DFT results

At the DFT (PBEsol) level, a (0001) film of iron (~10 Å thick, outermost Fe replaced by Cu) (remark: doubtful) shows a N(E) within ~0.2 eV of E_F of 0.928 states/eV per atom.

According to DFT (r2SCAN), the (100) surface of TaW [Cmmm] (14.4 Å film) has a N(E) within ~0.2 eV of E_F of 0.896 states/eV per atom.

At the DFT (PBE) level, Nb2W3 intermetallic [Fmmm] shows a N(E) within ~0.2 eV of E_F of 0.525 states/eV per atom, a G_VRH of 102.3 GPa, an E_VRH of 269.5 GPa, a VRH Poisson's ratio of 0.318, a polycrystalline longitudinal elastic wave velocity v_l of 5.122 km/s and a transverse elastic wave velocity in the polycrystal of 2.648 km/s.

In the lab, FePd3 (Pm-3m) shows an ordered moment of 2.73 μB (AuCu3 type, for Fe, literature value, atomic order possibly incomplete). At the DFT (PBE) level, L12 FePd3 shows a N(E) within ~0.2 eV of E_F of 0.804 states/eV per atom, a mean Fermi speed of 3.160 10⁵ m/s, a spin polarisation in the vicinity of the Fermi level of -43.90 % and a highest spin magnetic moment among all atomic sites of 3.180 μ_B.

At the DFT (LDA) level, a (10-10)-oriented surface of titanium aluminide [P-3m1] (10.2 Å thick film) shows a N(E) within ~0.2 eV of E_F of 1.025 states/eV per atom.

At the DFT (r2SCAN) level, a (101)-oriented surface of Na2Zn intermetallic [I4/mcm] (4.5 Å thick film) shows a N(E) within ~0.2 eV of E_F of 0.428 states/eV per atom.

At the DFT (PBEsol) level, the (110) surface of MoAs [I41md] (5.9 Å film) shows a N(E) within ~0.2 eV of E_F of 0.730 states/eV per atom.

According to DFT (LDA), L12 scandium trialuminide has a N(E) within ~0.2 eV of E_F of 0.328 states/eV per atom and a mean Fermi speed of 7.149 10⁵ m/s.

According to revPBE, a (10-11)-oriented surface of PtCu4 intermetallic [R-3m] (4.5 Å thick film) (remark: doubtful: the k-mesh, or the interpolation on it, may be too coarse) has a N(E) within ~0.2 eV of E_F of 0.388 states/eV per atom.

According to AM05, a (110)-oriented surface of rock-salt zirconium nitride [Fm-3m] (4.8 Å thick film) has a N(E) within ~0.2 eV of E_F of 0.583 states/eV per atom.

At the DFT (PBE) level, a (001) film of Fe4Ni intermetallic (~7 Å thick, outermost Fe replaced by Ru) shows a N(E) within ~0.2 eV of E_F of 1.652 states/eV per atom, a spin polarisation in the vicinity of the Fermi level of -13.50 % and a highest spin magnetic moment among all atomic sites of 2.402 μ_B.

According to PBE+D3(BJ), a sheet of nickel selenide [P4/nmm] (4-layer) has a N(E) within ~0.2 eV of E_F of 1.186 states/eV per atom.

At the r2SCAN+D3(BJ) level, a sheet of NbWSe4 [Cm] (2 layers) shows a N(E) within ~0.2 eV of E_F of 0.474 states/eV per atom.

According to DFT (PBEsol), a (100)-oriented surface of AsIn3P2 [I4/mmm] (5.9 Å thick film) has a N(E) within ~0.2 eV of E_F of 0.750 states/eV per atom.

At the DFT (PBE) level, a (0001)-oriented surface of tin [P6_3/mmc] (15.3 Å slab, dangling bonds saturated with H) (remark: doubtful) shows a N(E) within ~0.2 eV of E_F of 0.025 states/eV per atom.

According to DFT (PBEsol), a (001)-oriented surface of α-aluminum (16.1 Å thick film) (remark: doubtful) has a N(E) within ~0.2 eV of E_F of 0.483 states/eV per atom.

At the DFT (PBEsol) level, the (10-10) surface of Sc2YN3 [P-3m1] (5.6 Å film) shows a N(E) within ~0.2 eV of E_F of 0.447 states/eV per atom.

According to DFT (PBEsol), a (110)-oriented surface of L10 iron platinum [P4/mmm] (5.7 Å thick film) (remark: doubtful: the k-mesh, or the interpolation on it, may be too coarse) has a N(E) within ~0.2 eV of E_F of 1.015 states/eV per atom and a spin polarisation in the vicinity of the Fermi level of -49.19 %.

At the DFT (PBEsol) level, fluorite-type cobalt disilicide shows a N(E) within ~0.2 eV of E_F of 0.339 states/eV per atom and a mean Fermi speed of 7.552 10⁵ m/s.

At the DFT (r2SCAN) level, the (110) surface of ScAg2 [I4/mmm] (7.6 Å film) shows a N(E) within ~0.2 eV of E_F of 0.754 states/eV per atom.

According to DFT (PBEsol), the (11-20) surface of ScTaC2 [R-3m] (9.6 Å film) has a N(E) within ~0.2 eV of E_F of 0.271 states/eV per atom.

At the PW91 level, a sheet of CdI2-type titanium ditelluride (2-layer) shows a N(E) within ~0.2 eV of E_F of 0.472 states/eV per atom.

According to DFT (PBE), CGe3 [P3m1] has a N(E) within ~0.2 eV of E_F of 0.173 states/eV per atom and a mean Fermi speed of 4.777 10⁵ m/s.

At the DFT (LDA) level, a (110)-oriented surface of TiCo intermetallic [Pm-3m] (12.5 Å thick film) (remark: doubtful) shows a N(E) within ~0.2 eV of E_F of 1.004 states/eV per atom.

According to DFT (r2SCAN), a (100) film of ruthenium monophosphide (~8 Å thick, outermost P replaced by Sb) has a N(E) within ~0.2 eV of E_F of 0.635 states/eV per atom.

According to WC, VAlBi intermetallic [P3_112] has a N(E) within ~0.2 eV of E_F of 0.638 states/eV per atom, a spin polarisation in the vicinity of the Fermi level of 31.44 % and a highest spin magnetic moment among all atomic sites of 0.670 μ_B.

At the DFT (PBEsol) level, a (100)-oriented surface of AsNbSi [P4/nmm] (10.4 Å thick film) shows a N(E) within ~0.2 eV of E_F of 0.421 states/eV per atom.

At the PBE+D3(BJ) level, a (100)-oriented surface of silver antimonide Ag3Sb [Pmmn] (9.6 Å thick film) shows a N(E) within ~0.2 eV of E_F of 0.223 states/eV per atom.

According to DFT (PBE), the (010) surface of HfZrNbN3 [Imm2] (4.5 Å film) (remark: doubtful) has a N(E) within ~0.2 eV of E_F of 0.460 states/eV per atom.

According to DFT (PBEsol), HfMoN2 [P-6m2] has a N(E) within ~0.2 eV of E_F of 0.432 states/eV per atom and a mean Fermi speed of 4.751 10⁵ m/s.

According to DFT (PBE), a (010)-oriented surface of zirconium platinum silicide ZrPtSi2 [Pmc2_1] (20.8 Å thick film) has a N(E) within ~0.2 eV of E_F of 0.613 states/eV per atom.

At the rVV10 level, a sheet of BrFeMnP [Pmm2] (4-layer) shows a N(E) within ~0.2 eV of E_F of 0.672 states/eV per atom, a spin polarisation in the vicinity of the Fermi level of 41.28 % and a highest spin magnetic moment among all atomic sites of 2.443 μ_B.